Relaxed structures from a DFT study of these cases:
- tris(cyclopentadienyl)lanthanum adsorbed on a full inhibitor layer of (dimethylamino)trimethylsilane (bound by SiMe3(NMe2) + H* → SiC3H9* + C2H7N; 2.5 per nm²) on amorphous HfO2 with 6.7 OH per nm²
- the reaction O-H* + LaCp3 → O-La(C5H5)2* + CpH (LaCp3 = tris(cyclopentadienyl)lanthanum) at a full inhibitor layer of (dimethylamino)trimethylsilane (bound by SiMe3(NMe2) + H* → SiC3H9* + C2H7N; 2.5 per nm²) on amorphous HfO2 with 6.7 OH per nm²
- the reaction O-[C3H9Si]* + LaCp3 → O-La(C5H5)2* + [C3H9Si]C5H5 (LaCp3 = tris(cyclopentadienyl)lanthanum) at a full inhibitor layer of (dimethylamino)trimethylsilane (bound by SiMe3(NMe2) + H* → SiC3H9* + C2H7N; 2.5 per nm²) on amorphous HfO2 with 6.7 OH per nm²
- tris(cyclopentadienyl)lanthanum adsorbed on a full inhibitor layer of (dimethylamino)trimethylsilane (bound by SiMe3(NMe2) + H* → SiC3H9* + C2H7N; 2.5 per nm²), less one molecule per cell, on amorphous HfO2 with 6.7 OH per nm²
- the reaction O-H* + LaCp3 → O-La(C5H5)2* + CpH (LaCp3 = tris(cyclopentadienyl)lanthanum) at a full inhibitor layer of (dimethylamino)trimethylsilane (bound by SiMe3(NMe2) + H* → SiC3H9* + C2H7N; 2.5 per nm²), less one molecule per cell, on amorphous HfO2 with 6.7 OH per nm²
- the reaction O-[C3H9Si]* + LaCp3 → O-La(C5H5)2* + [C3H9Si]C5H5 (LaCp3 = tris(cyclopentadienyl)lanthanum) at a full inhibitor layer of (dimethylamino)trimethylsilane (bound by SiMe3(NMe2) + H* → SiC3H9* + C2H7N; 2.5 per nm²), less one molecule per cell, on amorphous HfO2 with 6.7 OH per nm²

They can include metastable forms and reference structures, such as a clean host or a free molecule. Learned potentials proposed many of the starting structures, and made any amorphous part.

A slab (C19H47Hf28LaO63Si3), relaxed in r2SCAN+rVV10 with the first 49 atoms held:
161
Lattice="11.0452 0 0 -0.3012 10.8186 0 0 0 32.5" pbc="T T F"
H 3.936 6.808 6
O 4.147 7.473 6.655
H 0.503 1.544 7.021
H 2.618 3.776 7.005
O 1.034 0.885 7.479
O 1.971 3.436 7.627
H 6.892 8.544 7.691
O 1.544 9.102 7.869
O 9.528 8.735 8.066
Hf 3.057 7.979 8.209
H 4.377 10.627 8.22
O 2.018 6.307 8.3
O 4.565 9.685 8.312
O 6.901 8.257 8.61
Hf -0.088 9.996 8.559
O 10.165 4.413 8.75
Hf 2.333 1.742 8.914
O 4.261 1.958 8.916
Hf 1.026 4.792 8.981
H 6.879 6.044 8.958
O 9.872 0.572 9.287
O 6.962 5.309 9.578
O 7.571 2.533 9.751
Hf 8.725 8.243 9.782
O 1.72 0.124 9.932
Hf 5.617 9.168 10.042
O 1.548 3.061 10.13
Hf 8.717 4.309 10.109
O 3.958 7.954 10.117
Hf 5.618 2.347 10.356
O 9.403 6.454 10.389
O 10.53 9.066 10.431
O 5.564 0.263 10.567
Hf 8.797 1.012 10.78
O 7.66 9.826 10.836
O 0.983 5.385 10.872
O 5.046 4.194 10.951
O 6.887 7.56 10.973
O 9.74 2.813 11.216
Hf 6.206 5.764 11.69
O 1.466 8.172 11.661
Hf 0.733 10.249 11.7
Hf -0.152 6.857 11.828
Hf 0.517 3.438 11.92
O 7.726 4.499 11.956
O 4.279 2.079 12.061
O 6.846 1.814 12.203
Hf 3.387 7.977 12.179
O 5.192 9.052 12.168
O 9.961 0.184 12.263
O 4.178 6.126 12.341
O 0.995 1.494 12.355
Hf 5.18 0.308 12.64
O 10.285 5.046 12.595
O 2.784 10.187 12.568
Hf 7.38 8.699 12.749
Hf 4.035 3.958 12.813
O 9.405 8.102 12.793
O 2.061 4.022 13.146
O 6.74 6.895 13.462
O 6.714 10.471 13.492
Hf 7.486 3.157 13.584
O 5.806 4.317 13.598
O 0.438 9.924 13.723
O 0.389 6.877 13.936
Hf 10.772 1.07 13.997
O -0.069 3.166 14.205
O 8.845 1.742 14.319
O 3.017 8.094 14.264
O 4.505 0.015 14.549
Hf 10.249 5.173 14.58
Hf 10.148 8.605 14.737
Hf 2.259 10.061 14.729
O 3.839 2.775 14.774
O 8.296 4.713 14.818
O 7.932 8.761 14.849
O 6.491 1.904 14.963
H 5.723 4.903 14.96
O 1.533 1.244 15.09
Hf 1.861 3.337 15.089
O 3.235 5.224 15.122
Hf 7.88 0.151 15.17
Hf 7.443 6.671 15.358
O 9.604 10.528 15.395
Hf 1.94 6.809 15.467
O 9.482 6.849 15.635
O 0.764 5.037 15.834
O 1.001 8.657 15.82
Hf 4.819 1.48 15.905
O 5.827 5.358 15.87
O 3.36 0.022 16.682
O 6.549 0.168 16.803
Hf 4.131 4.944 16.93
O 6.767 7.532 17.009
O 2.543 3.439 17.148
H 2.669 0.269 17.303
O 2.867 6.558 17.333
H 0.256 1.211 17.368
H 10.495 2.786 17.352
O 5.04 2.981 17.423
H 7.595 3.631 17.594
H 6.133 7.066 17.567
H 10.81 7.322 17.663
H 4.601 8.784 17.716
H 5.94 3.068 17.758
H 8.346 5.196 17.751
H 0.876 9.731 17.765
C 0.086 2.121 17.948
H 8.4 8.955 17.862
C 7.842 4.408 18.321
Si 6.405 10.368 18.338
H 8.826 10.618 18.308
Si 1.659 2.975 18.467
C 8.154 9.78 18.528
O 5.131 5.624 18.62
C 0.013 7.871 18.56
C 0.591 9.153 18.628
H 0.89 5.284 18.746
C 4.962 9.185 18.665
H 10.564 1.844 18.842
H 8.599 3.989 18.995
H 3.01 0.958 19.206
H 4.17 9.771 19.152
H 8.141 7.074 19.303
H 5.285 8.373 19.321
H 7.242 1.718 19.423
C 1.256 4.518 19.434
Si 6.519 5.215 19.417
H 5.504 1.398 19.49
H 8.382 9.461 19.548
C 6.49 0.938 19.563
C 2.701 1.926 19.603
La 2.581 7.424 19.596
H 3.61 2.484 19.841
C 10.798 7.447 19.884
H 2.17 4.83 19.959
C 0.691 9.517 19.992
C 7.463 6.699 20.069
H 0.502 4.354 20.207
H 10.339 6.514 20.173
H 6.86 7.543 20.396
H 1.078 10.448 20.379
H 2.168 1.75 20.542
H 6.602 0.563 20.586
H 5.422 3.288 20.577
C 6.139 4.064 20.846
C 0.143 8.471 20.761
H 8.066 6.39 20.929
H 7.052 3.556 21.169
H 5.469 6.645 21.432
H 5.742 4.597 21.709
C 4.476 6.935 21.711
H 0.051 8.449 21.834
H 3.423 4.989 21.913
H 4.652 9.149 21.868
C 3.397 6.069 21.965
C 4.045 8.257 21.951
C 2.294 6.857 22.371
C 2.704 8.206 22.375
H 2.101 9.057 22.649
H 1.32 6.486 22.652

A slab (C9H38Hf28O63Si3), relaxed in r2SCAN+rVV10 with the first 49 atoms held:
141
Lattice="11.0452 0 0 -0.3012 10.8186 0 0 0 30" pbc="T T F"
H 3.936 6.808 6
O 4.147 7.473 6.655
H 0.503 1.544 7.021
H 2.618 3.776 7.005
O 1.034 0.885 7.479
O 1.971 3.436 7.627
H 6.892 8.544 7.691
O 1.544 9.102 7.87
O 9.528 8.735 8.066
Hf 3.057 7.979 8.209
H 4.377 10.627 8.22
O 2.018 6.307 8.3
O 4.565 9.685 8.312
O 6.901 8.257 8.61
Hf -0.088 9.996 8.559
O 10.165 4.413 8.75
Hf 2.333 1.742 8.914
O 4.261 1.958 8.916
Hf 1.026 4.792 8.981
H 6.879 6.044 8.958
O 9.872 0.572 9.287
O 6.962 5.309 9.578
O 7.571 2.533 9.751
Hf 8.725 8.243 9.782
O 1.72 0.124 9.932
Hf 5.617 9.168 10.042
O 1.548 3.061 10.13
Hf 8.717 4.309 10.109
O 3.958 7.954 10.117
Hf 5.618 2.347 10.356
O 9.403 6.454 10.389
O 10.53 9.066 10.431
O 5.564 0.263 10.567
Hf 8.797 1.012 10.78
O 7.66 9.826 10.836
O 0.983 5.385 10.872
O 5.046 4.194 10.951
O 6.887 7.56 10.973
O 9.74 2.813 11.216
Hf 6.206 5.764 11.69
O 1.466 8.172 11.661
Hf 0.733 10.249 11.7
Hf -0.152 6.857 11.828
Hf 0.517 3.438 11.92
O 7.726 4.499 11.956
O 4.279 2.079 12.061
O 6.846 1.814 12.203
Hf 3.387 7.977 12.179
O 5.192 9.052 12.168
O 9.967 0.183 12.263
O 4.183 6.126 12.35
O 0.998 1.495 12.351
Hf 5.167 0.302 12.639
O 10.289 5.047 12.603
O 2.787 10.195 12.567
Hf 7.385 8.705 12.745
Hf 4.04 3.955 12.816
O 9.403 8.107 12.794
O 2.069 4.017 13.153
O 6.755 6.889 13.471
O 6.71 10.472 13.473
Hf 7.49 3.149 13.58
O 5.809 4.308 13.605
O 0.442 9.914 13.733
O 0.37 6.89 13.932
Hf 10.793 1.074 13.998
O -0.054 3.167 14.216
O 2.992 8.104 14.238
O 8.863 1.75 14.293
O 4.509 0.001 14.557
Hf 10.227 5.164 14.59
O 3.856 2.778 14.809
O 8.295 4.681 14.828
Hf 10.135 8.608 14.752
O 7.927 8.781 14.849
Hf 2.249 10.078 14.761
O 6.497 1.879 14.96
H 5.795 4.795 15
Hf 7.902 0.163 15.141
O 1.56 1.24 15.08
Hf 1.871 3.361 15.113
O 3.217 5.227 15.149
Hf 7.397 6.67 15.364
Hf 1.908 6.822 15.384
O 9.616 10.537 15.398
O 9.436 6.849 15.625
O 0.755 5.051 15.827
Hf 4.825 1.464 15.913
O 5.899 5.246 15.914
O 0.986 8.645 15.87
O 3.087 10.812 16.688
O 6.703 0.134 16.843
H 6.356 8.529 16.837
O 6.474 7.576 16.878
Hf 4.192 4.887 16.95
O 2.572 3.468 17.168
O 2.951 6.641 17.201
H 0.247 1.414 17.348
H 10.454 2.979 17.313
H 2.751 0.138 17.393
O 5.137 2.943 17.415
H 6.058 3.069 17.667
C 0.043 2.324 17.92
H 3.041 7.168 17.998
H 7.586 4.468 18.059
H 9.147 10.119 18.094
H 8.124 8.676 18.194
H 8.242 2.17 18.45
Si 1.601 3.178 18.495
H 8.039 6.101 18.523
Si 6.798 10.785 18.457
C 8.289 9.672 18.608
H 0.679 5.461 18.661
O 4.791 5.474 18.741
H 10.505 2.037 18.799
C 7.665 5.149 18.911
H 4.906 9.244 18.898
C 7.6 1.627 19.148
H 4.78 0.112 19.211
H 2.567 1.022 19.332
C 1.191 4.781 19.344
C 5.267 10.182 19.324
H 6.746 2.257 19.393
H 8.425 4.742 19.584
C 2.524 2.061 19.671
H 2.094 5.275 19.713
H 8.564 9.56 19.661
H 3.55 2.411 19.801
Si 6.035 5.466 19.8
H 6.518 7.875 19.978
H 8.171 1.498 20.072
H 0.537 4.598 20.201
H 5.436 10.033 20.392
H 2.044 2.056 20.653
H 5.453 3.189 20.698
C 6.211 7.1 20.679
C 5.682 4.172 21.111
H 5.277 7.413 21.151
H 6.974 7.03 21.46
H 4.815 4.483 21.701
H 6.525 4.056 21.798

A slab (C24H53Hf28LaO63Si3), relaxed in r2SCAN+rVV10 with the first 49 atoms held:
172
Lattice="11.0452 0 0 -0.3012 10.8186 0 0 0 32.5" pbc="T T F"
H 3.936 6.808 6
O 4.147 7.473 6.655
H 0.503 1.544 7.021
H 2.618 3.776 7.005
O 1.034 0.885 7.479
O 1.971 3.436 7.627
H 6.892 8.544 7.691
O 1.544 9.102 7.869
O 9.528 8.735 8.066
Hf 3.057 7.979 8.209
H 4.377 10.627 8.22
O 2.018 6.307 8.3
O 4.565 9.685 8.312
O 6.901 8.257 8.61
Hf -0.088 9.996 8.559
O 10.165 4.413 8.75
Hf 2.333 1.742 8.914
O 4.261 1.958 8.916
Hf 1.026 4.792 8.981
H 6.879 6.044 8.958
O 9.872 0.572 9.287
O 6.962 5.309 9.578
O 7.571 2.533 9.751
Hf 8.725 8.243 9.782
O 1.72 0.124 9.932
Hf 5.617 9.168 10.042
O 1.548 3.061 10.13
Hf 8.717 4.309 10.109
O 3.958 7.954 10.117
Hf 5.618 2.347 10.356
O 9.403 6.454 10.389
O 10.53 9.066 10.431
O 5.564 0.263 10.567
Hf 8.797 1.012 10.78
O 7.66 9.826 10.836
O 0.983 5.385 10.872
O 5.046 4.194 10.951
O 6.887 7.56 10.973
O 9.74 2.813 11.216
Hf 6.206 5.764 11.69
O 1.466 8.172 11.661
Hf 0.733 10.249 11.7
Hf -0.152 6.857 11.828
Hf 0.517 3.438 11.92
O 7.726 4.499 11.956
O 4.279 2.079 12.061
O 6.846 1.814 12.203
Hf 3.387 7.977 12.179
O 5.192 9.052 12.168
O 9.972 0.184 12.263
O 1.002 1.498 12.349
O 4.185 6.129 12.356
Hf 5.164 0.299 12.642
O 10.284 5.043 12.607
O 2.79 10.199 12.574
Hf 7.381 8.7 12.747
Hf 4.043 3.951 12.814
O 9.406 8.109 12.789
O 2.066 4.053 13.142
O 6.754 6.891 13.485
O 6.701 10.466 13.473
Hf 7.466 3.156 13.596
O 5.797 4.316 13.64
O 0.449 9.91 13.728
O 0.369 6.882 13.922
Hf 10.792 1.073 13.994
O -0.046 3.164 14.218
O 3.002 8.102 14.222
O 8.861 1.765 14.3
O 4.514 0.016 14.57
Hf 10.219 5.159 14.596
O 3.835 2.748 14.7
Hf 10.145 8.606 14.744
O 7.936 8.777 14.845
Hf 2.254 10.085 14.76
O 8.283 4.689 14.853
O 6.492 1.866 15.014
Hf 7.908 0.157 15.138
O 1.577 1.226 15.059
Hf 1.877 3.367 15.092
H 5.753 4.863 15.133
O 3.195 5.166 15.217
Hf 1.927 6.816 15.343
Hf 7.411 6.703 15.394
O 9.625 10.536 15.385
O 9.453 6.851 15.625
O 0.748 5.038 15.841
Hf 4.757 1.529 15.894
O 0.992 8.632 15.86
O 5.868 5.351 16.011
O 3.416 0.004 16.707
O 6.882 0.029 16.904
O 6.638 7.618 16.995
H 6.57 8.579 16.987
O 2.665 3.317 17.126
Hf 4.139 4.93 17.071
O 3.077 6.814 17.064
H 10.806 1.981 17.29
O 5.255 3.041 17.332
H 6.198 3.236 17.265
H 2.796 0.114 17.434
H 0.88 0.657 17.501
H 8.612 2.303 17.683
H 3.057 7.352 17.861
C 0.505 1.564 17.976
H 9.426 10.015 17.987
H 0.305 4.733 18.207
Si 7.502 0.198 18.433
H 8.783 4.558 18.373
H 7.692 5.961 18.403
Si 1.786 2.829 18.463
H 8.282 8.781 18.524
C 8.129 1.956 18.602
H 1 7.532 18.577
H 3.15 9.164 18.611
H 9.412 6.17 18.725
C 8.606 9.813 18.682
H 7.301 2.63 18.826
H -0.03 1.266 18.882
C 8.564 5.498 18.879
O 4.137 5.357 18.98
C 0.832 4.306 19.064
H 3.317 1.117 19.364
H 8.858 2.062 19.409
H 5.271 9.845 19.437
H 1.449 5.108 19.472
C 1.47 7.952 19.455
C 2.599 8.803 19.472
H 5.43 0.78 19.614
C 2.948 2.086 19.708
H 9.01 9.896 19.696
C 5.827 10.759 19.657
H 0.096 4.029 19.816
H 3.806 2.738 19.878
H 6.329 7.774 19.858
H 5.887 4.413 20.21
H 2.445 1.907 20.662
Si 8.177 5.277 20.691
H 6.204 10.682 20.68
C 1.019 7.8 20.784
C 2.826 9.19 20.817
La 3.479 6.341 20.859
C 6.598 7.613 20.897
H 8.761 7.594 20.87
H 6.883 3.196 21.022
C 6.645 4.262 20.985
H 0.164 7.218 21.097
H 3.579 9.892 21.147
C 7.907 7.08 21.33
H 9.767 3.515 21.411
C 1.846 8.581 21.623
C 9.547 4.537 21.729
H 10.478 5.104 21.696
H 1.477 3.759 21.916
H 6.218 4.526 21.953
C 5.856 7.881 22.011
H 4.881 8.362 22.036
H 4.094 3.238 22.213
C 2.193 4.376 22.439
C 3.569 4.097 22.604
H 1.744 8.691 22.692
H 9.221 4.483 22.77
C 7.857 7.144 22.804
C 1.904 5.576 23.129
H 0.936 6.047 23.211
C 6.633 7.578 23.192
C 4.127 5.132 23.382
H 8.673 6.859 23.454
H 5.155 5.209 23.705
C 3.1 6.046 23.705
H 6.282 7.694 24.208
H 3.21 6.94 24.304

A slab (C16H39Hf28LaO63Si2), relaxed in r2SCAN+rVV10 with the first 49 atoms held:
149
Lattice="11.0452 0 0 -0.3012 10.8186 0 0 0 32.5" pbc="T T F"
H 3.936 6.808 6
O 4.147 7.473 6.655
H 0.503 1.544 7.021
H 2.618 3.776 7.005
O 1.034 0.885 7.479
O 1.971 3.436 7.627
H 6.892 8.544 7.691
O 1.544 9.102 7.869
O 9.528 8.735 8.066
Hf 3.057 7.979 8.209
H 4.377 10.627 8.22
O 2.018 6.307 8.3
O 4.565 9.685 8.312
O 6.901 8.257 8.61
Hf -0.088 9.996 8.559
O 10.165 4.413 8.75
Hf 2.333 1.742 8.914
O 4.261 1.958 8.916
Hf 1.026 4.792 8.981
H 6.879 6.044 8.958
O 9.872 0.572 9.287
O 6.962 5.309 9.578
O 7.571 2.533 9.751
Hf 8.725 8.243 9.782
O 1.72 0.124 9.932
Hf 5.617 9.168 10.042
O 1.548 3.061 10.13
Hf 8.717 4.309 10.109
O 3.958 7.954 10.117
Hf 5.618 2.347 10.356
O 9.403 6.454 10.389
O 10.53 9.066 10.431
O 5.564 0.263 10.567
Hf 8.797 1.012 10.78
O 7.66 9.826 10.836
O 0.983 5.385 10.872
O 5.046 4.194 10.951
O 6.887 7.56 10.973
O 9.74 2.813 11.216
Hf 6.206 5.764 11.69
O 1.466 8.172 11.661
Hf 0.733 10.249 11.7
Hf -0.152 6.857 11.828
Hf 0.517 3.438 11.92
O 7.726 4.499 11.956
O 4.279 2.079 12.061
O 6.846 1.814 12.203
Hf 3.387 7.977 12.179
O 5.192 9.052 12.168
O 9.978 0.177 12.255
O 1.005 1.496 12.35
O 4.188 6.131 12.348
Hf 5.167 0.299 12.64
O 10.283 5.045 12.603
O 2.796 10.193 12.573
Hf 7.391 8.707 12.739
Hf 4.029 3.96 12.812
O 9.414 8.114 12.793
O 2.057 4.022 13.144
O 6.781 6.889 13.478
O 6.707 10.461 13.468
Hf 7.465 3.155 13.587
O 5.795 4.323 13.621
O 0.459 9.918 13.729
O 0.378 6.877 13.929
Hf 10.799 1.08 13.989
O -0.056 3.169 14.219
O 2.998 8.1 14.245
O 8.861 1.766 14.259
O 4.524 0 14.566
Hf 10.224 5.159 14.59
O 3.834 2.77 14.725
Hf 10.163 8.617 14.744
O 8.275 4.717 14.839
O 7.933 8.779 14.85
Hf 2.261 10.066 14.765
O 6.491 1.846 14.991
H 5.753 4.969 14.983
Hf 7.914 0.177 15.129
O 1.556 1.244 15.089
Hf 1.864 3.373 15.119
O 3.193 5.207 15.136
Hf 7.439 6.724 15.375
Hf 1.912 6.801 15.386
O 9.628 10.539 15.373
O 9.467 6.859 15.623
O 0.746 5.032 15.835
Hf 4.749 1.519 15.882
O 5.855 5.44 15.887
O 0.986 8.648 15.861
O 3.407 0.009 16.695
H 6.687 8.695 16.95
O 6.975 0.031 16.954
H 9.662 1.746 16.996
H 8.253 2.798 17.003
Hf 4.204 4.879 16.978
O 6.677 7.728 17.031
O 2.662 3.333 17.161
O 2.895 6.618 17.212
O 5.275 3.005 17.284
H 2.745 0.181 17.373
H 0.74 1.045 17.507
H 6.204 3.196 17.455
C 8.828 2.093 17.613
H 8.553 4.994 17.62
H 2.948 7.126 18.026
H 9.362 9.835 18.179
Si 7.801 0.658 18.26
H 0.095 4.553 18.328
H 9.259 2.66 18.442
H 9.643 7.309 18.391
C 1.055 1.312 18.52
C 8.544 5.395 18.627
Si 1.963 2.95 18.652
O 4.855 5.488 18.653
H 1.658 0.492 18.925
C 8.652 10.176 18.936
C 9.136 6.608 19.039
H 0.157 1.349 19.14
C 0.82 4.334 19.113
H 1.387 5.253 19.289
H 8.118 9.3 19.313
H 6.147 2.183 19.355
La 6.298 6.973 19.394
H 4.306 9.8 19.519
C 6.674 1.265 19.609
H 3.916 1.878 19.741
H 7.495 3.809 19.796
C 8.015 4.755 19.771
H 9.229 10.566 19.779
H 5.921 0.529 19.88
C 3.291 2.75 19.936
H 3.937 3.628 20.008
H 0.263 4.114 20.028
H 2.88 7.593 20.042
C 4.549 9.057 20.267
C 8.963 6.727 20.432
H 7.271 1.462 20.505
C 3.803 7.887 20.525
H 2.812 2.596 20.908
C 8.265 5.582 20.886
H 9.314 7.542 21.051
C 5.641 9.08 21.172
H 6.389 9.854 21.263
C 4.433 7.181 21.57
H 7.989 5.369 21.909
H 4.097 6.244 21.993
C 5.563 7.922 21.976
H 6.244 7.66 22.772

A slab (C21H45Hf28LaO63Si2), relaxed in r2SCAN+rVV10 with the first 49 atoms held:
160
Lattice="11.0452 0 0 -0.3012 10.8186 0 0 0 32.5" pbc="T T F"
H 3.936 6.808 6
O 4.147 7.473 6.655
H 0.503 1.544 7.021
H 2.618 3.776 7.005
O 1.034 0.885 7.479
O 1.971 3.436 7.627
H 6.892 8.544 7.691
O 1.544 9.102 7.869
O 9.528 8.735 8.066
Hf 3.057 7.979 8.209
H 4.377 10.627 8.22
O 2.018 6.307 8.3
O 4.565 9.685 8.312
O 6.901 8.257 8.61
Hf -0.088 9.996 8.559
O 10.165 4.413 8.75
Hf 2.333 1.742 8.914
O 4.261 1.958 8.916
Hf 1.026 4.792 8.981
H 6.879 6.044 8.958
O 9.872 0.572 9.287
O 6.962 5.309 9.578
O 7.571 2.533 9.751
Hf 8.725 8.243 9.782
O 1.72 0.124 9.932
Hf 5.617 9.168 10.042
O 1.548 3.061 10.13
Hf 8.717 4.309 10.109
O 3.958 7.954 10.117
Hf 5.618 2.347 10.356
O 9.403 6.454 10.389
O 10.53 9.066 10.431
O 5.564 0.263 10.567
Hf 8.797 1.012 10.78
O 7.66 9.826 10.836
O 0.983 5.385 10.872
O 5.046 4.194 10.951
O 6.887 7.56 10.973
O 9.74 2.813 11.216
Hf 6.206 5.764 11.69
O 1.466 8.172 11.661
Hf 0.733 10.249 11.7
Hf -0.152 6.857 11.828
Hf 0.517 3.438 11.92
O 7.726 4.499 11.956
O 4.279 2.079 12.061
O 6.846 1.814 12.203
Hf 3.387 7.977 12.179
O 5.192 9.052 12.168
O 9.958 0.17 12.256
O 0.987 1.483 12.344
O 4.175 6.111 12.339
O 2.795 10.17 12.533
Hf 5.162 0.302 12.634
O 10.293 5.041 12.591
Hf 7.375 8.71 12.749
Hf 4.034 3.992 12.783
O 9.395 8.093 12.778
O 2.088 3.894 13.165
O 6.735 6.887 13.469
O 6.687 10.465 13.52
Hf 7.479 3.119 13.62
O 5.782 4.253 13.62
O 0.454 9.905 13.72
O 0.371 6.885 13.916
Hf 10.779 1.067 13.984
O -0.081 3.162 14.219
O 3.006 8.113 14.24
O 8.854 1.722 14.293
O 4.393 0.172 14.505
Hf 10.213 5.159 14.573
Hf 10.148 8.584 14.726
Hf 2.241 10.077 14.746
O 8.272 4.7 14.805
O 7.945 8.757 14.836
H 5.794 4.843 14.96
O 1.538 1.239 15.101
O 6.559 1.875 15.109
O 3.208 5.211 15.052
Hf 7.909 0.121 15.192
O 3.892 2.867 15.237
Hf 1.853 3.337 15.154
O 9.641 10.503 15.343
Hf 7.395 6.691 15.366
Hf 1.925 6.798 15.381
O 9.439 6.84 15.641
O 0.754 5.063 15.779
O 5.877 5.283 15.882
O 0.977 8.619 15.855
Hf 4.909 1.325 16.067
O 6.118 10.658 16.631
O 3.097 10.662 16.694
Hf 4.17 4.667 16.829
O 6.486 7.726 16.838
H 6.04 9.728 16.925
O 2.971 6.49 17.173
O 2.339 3.559 17.258
H 9.978 0.866 17.447
H 5.853 7.237 17.378
H 2.526 10.686 17.466
O 4.971 2.76 17.617
H 10.21 3.248 17.554
H 9.059 9.075 17.553
H 2.949 6.927 18.03
H 1.222 8.92 18.024
H 10.612 4.892 18.061
C 9.303 0.406 18.154
C 8.686 9.848 18.207
C 10.695 3.84 18.336
H 5.521 2.822 18.402
H 7.982 4.951 18.368
H 1.03 0.949 18.457
O 4.961 5.37 18.532
Si 1.436 3.405 18.624
H 7.845 6.689 18.643
H 10.26 7.324 18.695
C 1.01 8.59 19.033
C 7.742 5.711 19.119
C 8.604 1.053 19.205
C 1.538 1.603 19.175
H 2.573 1.272 19.29
H 10.133 3.691 19.263
C 7.805 9.645 19.291
H 8.633 2.11 19.425
C -0.06 7.739 19.381
H 7.361 8.701 19.573
Si 6.013 5.426 19.77
H 1.933 5.536 19.788
C 7.859 0.079 19.895
H 8.496 5.637 19.908
C 2.081 4.474 20.004
H 6.544 2.992 20.148
H 1.072 1.555 20.17
H 3.142 4.313 20.195
C 1.732 8.886 20.219
H 2.622 9.498 20.289
H 5.38 7.734 20.4
La 10.284 10.245 20.511
H 7.212 0.259 20.743
C 6.058 3.796 20.712
C -0.015 7.526 20.779
H 1.53 4.259 20.925
C 5.483 6.786 20.937
H 5.067 3.446 21.013
C 1.105 8.222 21.291
H 4.509 6.558 21.377
H 10.355 6.903 21.351
H 6.646 3.923 21.626
H 6.195 6.936 21.753
H 8.876 1.938 22.186
H 0.477 2.358 22.221
H 1.421 8.244 22.323
C 9.627 1.231 22.507
C -0.025 1.442 22.503
C 0.601 0.275 23.004
C 9.085 10.75 23.003
H 1.663 0.13 23.137
H 8.115 10.295 23.148
C 10.333 10.165 23.32
H 10.481 9.18 23.739
